Computed values

crystal & space group & system & functional & result \\
\hline
Pt2ZnAl2 & P-3m1 & (10-10) surface, ending in Zn over PtAl and, on the other side, ending in PtAl over PtAl & r2SCAN meta-GGA & average surface energy of the two slab faces 1.43 J m⁻²; average isotropic surface stress (positive = tensile) 0.9 N/m \\
Ti$_{10}$Si$_{7}$ & P$\bar{3}$1m, trigonal & (0001)-oriented surface, outermost layer 2 Ti, subsurface 3 Ti and, on the other side, outermost layer 3 Ti, subsurface 3 Si & r2SCAN meta-GGA & average surface energy of the two slab faces 1.98 J m⁻²; average isotropic surface stress (positive = tensile) 0.7 N/m \\
Ag2HgSe2SnTe2 & Fmm2 & (111) surface plane, outermost layer a half layer of Te, subsurface Hg and, on the other side, outermost layer a half layer of Te, subsurface Ag & r2SCAN+rVV10 & average surface energy of the two slab faces 0.46 J m⁻²; average isotropic surface stress (positive = tensile) 0.3 N/m \\
Nd$_{2}$AlGe$_{6}$ & C2/m, monoclinic & (110)-oriented surface, outermost layer 2 Ge, subsurface 2 Ge and, on the other side, outermost layer Ge, subsurface Nd & r2SCAN meta-GGA & average surface energy of the two slab faces 0.93 J m⁻²; average isotropic surface stress (positive = tensile) 1.2 N/m \\
cubic Laves phase ThMg$_{2}$ & - & (111)-oriented surface, outermost layer Th, subsurface Mg and, on the other side, outermost layer 3 Mg, subsurface Th & r2SCAN meta-GGA & average surface energy of the two slab faces 1.06 J m⁻²; average isotropic surface stress (positive = tensile) 1.2 N/m \\
Ta3Ge & I-4 & (100) surface, ending in Ta over Ta and Ge and, on the other side, ending in Ta over Ta and TaGe & r2SCAN meta-GGA & average surface energy of the two slab faces 2.64 J m⁻²; average isotropic surface stress (positive = tensile) 1.0 N/m \\
Ag2ZnSnTe4 & I-4 & (001) surface, ending in half a plane of AgZn over 2 Te & r2SCAN+rVV10 & average surface energy of the two slab faces 0.59 J m⁻²; offset of occupied surface levels above the VB edge 0.14 eV; average isotropic surface stress (positive = tensile) 0.2 N/m \\
Sn$_{2}$TeSe$_{6}$ & C2/m, monoclinic & (40$\bar{1}$)-oriented surface, outermost layer Se, subsurface Sn and, on the other side, outermost layer Se, subsurface Te & r2SCAN+rVV10 & average surface energy of the two slab faces 0.28 J m⁻²; average isotropic surface stress (positive = tensile) 0.3 N/m \\
CsK$_{2}$ & P6$_{3}$/mmc, hexagonal & (0001)-oriented surface, outermost layer K, subsurface Cs and, on the other side, outermost layer Cs, subsurface 3 K & r2SCAN meta-GGA & average surface energy of the two slab faces 0.12 J m⁻²; average isotropic surface stress (positive = tensile) 0.0 N/m \\
Cu$_{4}$In$_{3}$AlSe$_{8}$ & P1, triclinic & (001)-oriented surface, outermost layer Cu, subsurface Se and, on the other side, outermost layer Se, subsurface In and Se & r2SCAN meta-GGA & average surface energy of the two slab faces 0.42 J m⁻²; average isotropic surface stress (positive = tensile) 0.2 N/m \\
MnAl10 & Fd-3m & (110) surface, ending in 3 Al (out of 5 Al) over MnAl and, on the other side, ending in 2 Al over 2 Al (out of 5 Al) and MnAl5 & r2SCAN meta-GGA & average surface energy of the two slab faces 1.06 J m⁻²; average isotropic surface stress (positive = tensile) 2.1 N/m \\
ScRuPdGa & F$\bar{4}$3m, cubic & (100)-oriented surface, outermost layer RuPd, subsurface ScGa and, on the other side, outermost layer ScGa, subsurface RuPd & r2SCAN meta-GGA & average surface energy of the two slab faces 2.10 J m⁻²; average isotropic surface stress (positive = tensile) 2.5 N/m \\
NbRhSi & Pnma, orthorhombic & (100)-oriented surface, outermost layer half a layer of Nb, subsurface Nb and, on the other side, outermost layer half a layer of Nb, subsurface Rh & r2SCAN meta-GGA & average surface energy of the two slab faces 2.96 J m⁻²; average isotropic surface stress (positive = tensile) 1.4 N/m \\
Sr2GdSbO6 & P21/c & (001) surface, ending in O over 2 Sr and, on the other side, ending in 2 O over GdSb & r2SCAN meta-GGA & average surface energy of the two slab faces 1.18 J m⁻²; offset of occupied surface levels above the VB edge 0.42 eV; bulk CBM minus lowest unoccupied surface-state energy 1.31 eV; average isotropic surface stress (positive = tensile) 1.0 N/m \\
Ba$_{3}$Gd$_{2}$O$_{7}$ & I4/mmm, tetragonal & (105)-oriented surface, outermost layer half a layer of Ba, subsurface BaGd$_{2}$O$_{2}$ and, on the other side, outermost layer half a layer of Ba, subsurface 5 O & r2SCAN meta-GGA & average surface energy of the two slab faces 0.79 J m⁻²; average isotropic surface stress (positive = tensile) -0.4 N/m \\
Sn$_{4}$Te$_{3}$Se & Cmmm, orthorhombic & (001)-oriented surface, outermost layer Sn$_{2}$Te$_{2}$, subsurface Sn$_{2}$TeSe and, on the other side, outermost layer Sn$_{2}$TeSe, subsurface Sn$_{2}$Te$_{2}$ & r2SCAN+rVV10 & average surface energy of the two slab faces 0.43 J m⁻²; average isotropic surface stress (positive = tensile) 0.5 N/m \\